Simulation summary

A Ga atom (bonded to 4 O; to 5 O without the defect; 2.84 Å from the defect) at an O vacancy holding one H (charge +1; as H on metal; the missing O was bonded to 1 In and 2 Ga; nearest metals Ga at 1.8 Å, In at 1.9 Å, Ga at 2.8 Å, Ga at 3.3 Å and Ga at 3.4 Å) in amorphous In-Ga-Zn oxide (In:Ga:Zn = 2:3:1) was studied in r²SCAN (remark: such values missed their lab check; a learned potential made the glass), where its ⁷¹Ga quadrupolar coupling constant C_Q equals -26.7 MHz and its ηQ equals 0.63.
one Nb adatom at the A step of Pt(111), the step with a square microfacet was studied in transition-state theory on r²SCAN+rVV10 with PBEsol's prefactor (remark: this method missed its lab check on barriers; the adatom is metastable, as it's lower once it enters or rearranges the surface; the program warned about an electronic state; the slab's magnetism may be an artefact; the prefactor is assumed, and may be tenfold off; only a scale, as the barrier is under 3 kT), where its kex,down per path (T = 25 °C) equals 2.8e+12 s⁻¹, its kex,down per path (T = 100 °C) equals 3e+12 s⁻¹, its kex,down per path (T = 250 °C) equals 3.3e+12 s⁻¹ and its kex,down per path (T = 400 °C) equals 3.4e+12 s⁻¹.
Within r²SCAN+rVV10 with HSE06 band edges, interstitial Mn in AlSb [F-43m] (with the pure elements as reservoirs) (remark: a lower state may be missing; not checked against measurements) is found to have a formation energy (EF = Eg/2) of 1.66 eV and a most stable charge state with the Fermi level at midgap of 1 e.
the aqueous cleavage of the Si-O bond of Si(OH)-O at a corner of the cube Si8O12, whose other corners bear H (a cluster model of SiO2) by HF with H3O⁺ (1 M pre-complexed etchant, +3 explicit H2O, associative route) was studied in B3LYP-D4/C-PCM (remark: this method missed its lab check), where its ΔG at 25 °C from the lower to the upper of the two points defining the ωB97M-V barrier equals 76.0 kJ mol⁻¹.
Within HSE, Pd on Ti's site in rutile TiO2 [P42/mnm] (net spin 1 μB at charge -1 and 2 μB at charge -2) (remark: depends on the cell's size) is found to have a (−2/−1) thermodynamic transition level above the valence band edge of 2.08 eV and a (−2/−1) thermodynamic transition level below the conduction band edge of 1.34 eV.
Within r²SCAN, an In atom (neighbours O at 2.11, 2.15, 2.21, 2.26 and 2.26 Å; H at 1.85 Å; nearest metal Ga at 3.01 Å; 1.85 Å from the defect) at an O vacancy holding one H (charge -1; as H on metal; the missing O was bonded to 2 In and 1 Ga; nearest metals In at 1.9 Å, In at 2.0 Å, Ga at 2.8 Å, In at 3.4 Å and In at 3.4 Å) in amorphous oxide of In and Ga in the atomic ratio 2:1 (remark: such values missed their lab check, which had only other elements; a learned potential made the glass; it may ionize in a larger cell; metals trap two of the electrons, and in HSE06 such forms are almost never as stable as charge +1; includes a lasting rearrangement of the glass) is found to have a nuclear quadrupole interaction constant C_Q(¹¹⁵In) of 227 MHz and a ηQ of 0.44.
Within PBEsol ΔSCF on r²SCAN+rVV10 geometries, a surface O atom (bonded to 2 H and Ta; donating an H bond to O; 2.3 Å below the adsorbate-free surface's top heavy atom) beside the adsorbed product of the step O-H* + O-TaCl4* → (O)2TaCl3* + HCl (earlier: TaCl5 binds at O-H and loses Cl as HCl) on Ta2O5 (amorphous, 4.7 surface OH per nm²) (coverage = 0.79/nm2) (remark: its lab check passed, but had no case like this; one small patch, and a learned potential made the glass; the surface is metastable, as it has a lower form; the product may have lower forms) is found to have an O 1s BE (vs. E_vac of the adsorbate-free surface, one-point calibration to experiment) of 538.60 eV and an O 1s core-level shift with respect to the substrate line of 3.26 eV.
Within DD-PBE0 on HSE06 geometries, Ga on Si's site next to interstitial Li in alpha-quartz SiO2 [P3221] (charge -1, spin 1/2, about C1 symmetry, nucleus: O with 1 Si at 1.57 Å and 1 Ga at 1.88 Å, 1.88 Å from the atom with the most spin) (remark: this charge is never the stable one; the sign means little, as η is near 1) is found to have a quadrupolar coupling constant χ of oxygen-17 of -3.15 MHz.